Simulation summary

According to r2SCAN meta-GGA, InGaSc5Sb7 (R3m) has a calculated Eg^dir of 0.506 eV.
At the vdW-DF-cx level, In2Ga3P4As (Cm) (at 4 GPa) shows a calculated Eg^dir of 1.207 eV.
According to rVV10, OsO2F4 (P6_1) (+1% biaxial strain in the (0001) plane) has a calculated Eg^dir of 1.962 eV.
At the DD-RSH-CAM level, C5H5NO3S (P2_1/c) shows a calculated Eg^dir of 6.253 eV.
At the HSE06 hybrid DFT level, PbCd2STe2 (Imm2) shows a calculated Eg^dir of 1.908 eV.
At the GW (G0W0 from HSE06) level, hexagonal strontium nickelate (at 3 GPa) (remark: doubtful: the differences between the cells may be largely numerical noise or rounding) shows a calculated Eg^dir of 3.962 eV and a median energy of optical excitations of 6.355 eV.
According to sX-LDA, LiLaS2 (R-3m) has a calculated Eg^dir of 2.997 eV and a mh* (harmonic average over directions) of 0.822 m_0.
According to r2SCAN+rVV10, C3H9ClSi (P2_1/m) (at 1 GPa) has a calculated Eg^dir of 6.612 eV.
According to r2SCANh, diantimony tritelluride (R-3c) (-1% uniaxial strain along [1-100]) has a calculated Eg^dir of 1.226 eV, an E_strained − E_unstrained of -30.03 meV per atom and a uniaxial stress σ (positive in tension) of 0.453 GPa.
According to DD-r2SCANH, PIN (Fm-3m) has a calculated Eg^dir of 4.012 eV.
At the r2SCAN50 level, CaCdMo2O8 (I-4) (on the lattice of SrCaMo2O8) shows a calculated Eg^dir of 7.430 eV and a median energy of optical excitations of 12.22 eV.
According to r2SCANh, zirconium(IV) silicate (R-3m) has a calculated Eg^dir of 2.728 eV.
At the HSE06 hybrid DFT level, Ba2ScBiZr2O9 (Cmmm) shows a calculated Eg^dir of 3.512 eV and a median energy of optical excitations of 7.790 eV.
According to HSE06 hybrid DFT, FeC4N6 (P4_2/mnm) has a calculated Eg^dir of 3.434 eV.
According to r2SCAN meta-GGA, Pb4GeS2Se3 (R3m) has a calculated Eg^dir of 0.650 eV.
According to HSE06 hybrid DFT, KBiSn2O6 (R3) has a calculated Eg^dir of 3.864 eV, a GH of 72.68 GPa, a Young's modulus (Voigt–Reuss–Hill average) of 184.2 GPa, an elastic constant C11 of 249.5 GPa, an elastic constant C12 of 112.5 GPa and an elastic constant C13 of 68.15 GPa.
At the HSE06 hybrid DFT level, Pb7Se5Te2 (R3m) shows a calculated Eg^dir of 1.666 eV.
According to DD-r2SCANH, Sc3Ga2N5 (I-4m2) has a calculated Eg^dir of 3.501 eV.
According to HSE12s, Sr2YBiO2Te3 (Cm) has a calculated Eg^dir of 2.554 eV.
According to GW (G0W0 from HSE06), Li2CaPH (Cmcm) has a calculated Eg^dir of 3.013 eV.
At the HSE06+D3(BJ) level, Sc2AlInS6 (Cm) (on the lattice of Sc2AlInSe6) shows a calculated Eg^dir of 2.344 eV.
At the HSE06 hybrid DFT level, In2Ga5As6Sb (R3m) shows a calculated Eg^dir of 0.318 eV.
At the r2SCAN+D3(BJ) level, Cs2GeCl3Br (I4mm) shows a calculated Eg^dir of 1.740 eV.
At the r2SCAN+D3(BJ) level, C2H12F6N6Ti (C2/m) (+2.4% biaxial strain in the (001) plane, other dimensions held) shows a calculated Eg^dir of 3.466 eV.